{"compound": "triclinic C24H16Cd2N18", "space_group": "P-1, triclinic", "method": "r²SCAN+SOC", "spin-splitting energy ΔE (VB) [meV]": 0.00, "valence-band spin-splitting coefficient α [eV Å]": 0.00, "conduction band spin-splitting energy [meV]": 0.00, "coefficient α of the linear-in-k spin splitting in the conduction band [eV Å]": 0.00}
{"compound": "cubic AlZnCuNi", "space_group": "F-43m, cubic", "method": "r2SCAN", "Fermi-level DOS projected onto Ni 3d orbitals (per eV per Ni atom)": 0.45, "Fermi-level DOS projected onto Cu 3d orbitals (per eV per Cu atom)": 0.079, "Fermi-level DOS projected onto Zn 3d orbitals (per eV per Zn atom)": 0.011, "Fermi-level DOS projected onto Al 3p orbitals (per eV per Al atom)": 0.36}
{"compound": "Ba3Pd9Sn2", "space_group": "Immm", "method": "r2SCAN", "DOS at the Fermi level (SOC included) [per eV per atom]": 0.35}
{"compound": "monoclinic PuThNa2N4", "space_group": "P2/m, monoclinic", "method": "r2SCAN", "mean atomic volume [Å³/atom]": 15.6}